First-principles data

Calculations on Cu2SiSe3 (space group Cc) with r2SCAN+D3 yield a magnetic moment per atom of 0.00 μB/atom.
Calculations on NaTbO2 (space group R-3m) with r2SCAN meta-GGA (remark: 4f moments left out) yield a magnetic moment per atom of 0.00 μB/atom.